Calculations on HgGa₂Se₂ (space group P3̄m1, #164) with HSE06+D3 yield a formation energy of -0.45 eV atom⁻¹.
With r²SCAN, we obtain for YTe2S (space group Cmcm) an electrical resistivity at 300 K of 16.2 μΩ·cm.
Calculations on Ni2Cr2Ti2O9 (space group P-3c1) with r2SCAN+U yield a calculated density of 5.13 g/cm³ and an E_hull (compound itself excluded from the hull) of 34 meV/atom.
Calculations on Pt3TiO8 (space group P-1) (temperature: 300, grain: 50) with Boltzmann equation in PET-MAD, on a structure that the potential relaxed and DFT didn't yield a mean LTC in 50 nm grains at 300 K from Boltzmann transport calculations using a machine-learned force field of 7.37 W m-1 K-1.
Calculations on AgRhS2 (space group R-3m) with r²SCAN yield a bulk elastic modulus of 98 GPa.
Calculations on Lu₂PtTe (space group R3̄m, #166) with r2SCAN, for the best-conducting or the mean polarisation (remark: above a zero of ε1 at 1.19 eV that is too damped to count) yield a lowest plasmon energy for the electric field along the most conductive direction or averaged over directions of 14.22 eV.
With strained cells' levels (r2SCAN, without spin-orbit coupling), we obtain for Y₃AgCuAuTe₆ (space group P1, #1) a valence-band deformation potential of 1.7 eV.
Calculations on BiMgO₃ (space group R3, #146) with r²SCAN yield a bulk elastic modulus of 123 GPa.
With r2SCAN+D4, we obtain for Y₂TaC₂ (space group P3̄m1, #164) a calculated density of 7.52 g/cm³, an E_hull (compound itself excluded from the hull) of 20 meV/atom and a N(E_F) of 0.43 per eV per atom.
With r²SCAN, we obtain for YAsSe (space group Cmce, #64) a magnetization M of 0.00 Bohr magnetons per atom.
With HSE06, we obtain for RbCuTeSe₃ (space group P2₁2₁2₁, #19) a calculated band-gap energy of 1.29 eV.
Calculations on Pa2Ru4ZnSn (space group P4/mmm) with r²SCAN yield a bulk elastic modulus of 187 GPa.
Calculations on the (101̄0) surface plane of CdZn₃B₆O₁₃ (space group R3m, #160) with r²SCAN yield a specific surface energy of 1.18 J/m2.
Calculations on chalcopyrite LiInS₂ (space group I4̄2d, #122) with r²SCAN yield a formation energy of -1.13 eV atom⁻¹.
Calculations on Sr₂NiRh₃O₈ (space group R3̄m, #166) with r²SCAN yield a largest site-resolved magnetic moment of 1.63 Bohr magnetons, a magnetization of 0.00 T, a modulus of the electron spin polarization P(E_F) of 0.00 % and an E(lowest non-FM order) − E(FM) of -2 meV per magnetic atom.
Calculations on Sc₂PS (space group R3̄m, #166) with r²SCAN yield a volume per atom of 18.3 Å^3/atom.